Computed values

tetragonal La2PtZn3Ga4 in P-4m2; DFT-r2SCAN; reflectivity at 450 nm 54 %; reflectivity at 550 nm 57 %; reflectivity at 633 nm 59 %; reflectivity at 650 nm 59 %
monoclinic Mg8PtBi2 in C2/m; DFT-r2SCAN; reflectivity at 450 nm 61 %; reflectivity at 550 nm 56 %; reflectivity at 633 nm 52 %; reflectivity at 650 nm 52 %
rhombohedral Sr2CaZn2Ge2 in R-3m; r²SCAN+rVV10; reflectivity at 450 nm 46 %; reflectivity at 550 nm 53 %; reflectivity at 633 nm 48 %; reflectivity at 650 nm 47 %
Sc2IrAuGa4 in Amm2; DFT-r2SCAN; reflectivity at 450 nm 50 %; reflectivity at 550 nm 50 %; reflectivity at 633 nm 55 %; reflectivity at 650 nm 55 %
ZrAl3 in Pmmn; DFT-r2SCAN; reflectivity at 450 nm 57 %; reflectivity at 550 nm 53 %; reflectivity at 633 nm 52 %; reflectivity at 650 nm 53 %
orthorhombic YMg2Ag in Cmcm; DFT-r2SCAN; reflectivity at 450 nm 74 %; reflectivity at 550 nm 71 %; reflectivity at 633 nm 70 %; reflectivity at 650 nm 70 %
trigonal Ta10Al6B in P-31m; DFT-r2SCAN; reflectivity at 450 nm 52 %; reflectivity at 550 nm 54 %; reflectivity at 633 nm 57 %; reflectivity at 650 nm 57 %
orthorhombic LaIn in Pmma; DFT-r2SCAN; reflectivity at 450 nm 59 %; reflectivity at 550 nm 60 %; reflectivity at 633 nm 59 %; reflectivity at 650 nm 59 %
Y2Au4Ga5 in Fmmm; DFT-r2SCAN; reflectivity at 450 nm 61 %; reflectivity at 550 nm 64 %; reflectivity at 633 nm 67 %; reflectivity at 650 nm 67 %
orthorhombic Mg8AuAl2 in Immm; DFT-r2SCAN; reflectivity at 450 nm 81 %; reflectivity at 550 nm 79 %; reflectivity at 633 nm 77 %; reflectivity at 650 nm 76 %
orthorhombic Sr4Au3Al in Pmm2; DFT-r2SCAN; reflectivity at 450 nm 39 %; reflectivity at 550 nm 48 %; reflectivity at 633 nm 61 %; reflectivity at 650 nm 62 %
Y2RhSi in Amm2; DFT-r2SCAN; reflectivity at 450 nm 50 %; reflectivity at 550 nm 58 %; reflectivity at 633 nm 57 %; reflectivity at 650 nm 58 %
orthorhombic SrCaPdGa in Amm2; DFT-r2SCAN; reflectivity at 450 nm 57 %; reflectivity at 550 nm 61 %; reflectivity at 633 nm 56 %; reflectivity at 650 nm 58 %
tetragonal CoPd3 in P4/mmm; DFT-r2SCAN; reflectivity at 450 nm 64 %; reflectivity at 550 nm 67 %; reflectivity at 633 nm 72 %; reflectivity at 650 nm 72 %
Zn3Ga3Al in P63/m; DFT-r2SCAN; reflectivity at 450 nm 95 %; reflectivity at 550 nm 95 %; reflectivity at 633 nm 95 %; reflectivity at 650 nm 95 %
rhombohedral YNi2Al in R-3m; DFT-r2SCAN; reflectivity at 450 nm 55 %; reflectivity at 550 nm 59 %; reflectivity at 633 nm 60 %; reflectivity at 650 nm 61 %
orthorhombic ZrAlSi in Cmcm; DFT-r2SCAN; reflectivity at 450 nm 53 %; reflectivity at 550 nm 54 %; reflectivity at 633 nm 54 %; reflectivity at 650 nm 53 %
monoclinic Sc3RuSi3 in C2/m; DFT-r2SCAN; reflectivity at 450 nm 46 %; reflectivity at 550 nm 43 %; reflectivity at 633 nm 43 %; reflectivity at 650 nm 43 %
LaYRu2Ga2 in P-3m1; DFT-r2SCAN; reflectivity at 450 nm 58 %; reflectivity at 550 nm 62 %; reflectivity at 633 nm 65 %; reflectivity at 650 nm 65 %
L10 NiPt; DFT-r2SCAN; reflectivity at 450 nm 64 %; reflectivity at 550 nm 67 %; reflectivity at 633 nm 72 %; reflectivity at 650 nm 72 %
HfPdPtAl in F-43m; DFT-r2SCAN; reflectivity at 450 nm 36 %; reflectivity at 550 nm 37 %; reflectivity at 633 nm 46 %; reflectivity at 650 nm 52 %
tetragonal LaRhPdSbAs in P4/nmm; DFT-r2SCAN; reflectivity at 450 nm 38 %; reflectivity at 550 nm 42 %; reflectivity at 633 nm 40 %; reflectivity at 650 nm 41 %
monoclinic Ba4IrAuBr2 in P2/m; r²SCAN+rVV10; reflectivity at 450 nm 27 %; reflectivity at 550 nm 22 %; reflectivity at 633 nm 22 %; reflectivity at 650 nm 21 %
monoclinic Y6SbTe3S2 in C2/m; r²SCAN+rVV10; reflectivity at 450 nm 24 %; reflectivity at 550 nm 27 %; reflectivity at 633 nm 34 %; reflectivity at 650 nm 37 %